{"compound": "MgZnO₂", "space_group": "P3m1, #156", "system": "(0001) in-plane biaxial strain of +3%, no out-of-plane cell relaxation", "method": "r²SCAN", "strain energy [meV atom⁻¹]": 20.17, "mean in-plane stress (negative in compression) [GPa]": 8.570}
{"compound": "PbZrO3", "space_group": "P4mm", "system": "+1.2% biaxial strain in the (100) plane", "method": "rVV10", "strain energy [meV atom⁻¹]": 2.815, "mean in-plane stress (negative in compression) [GPa]": 2.560}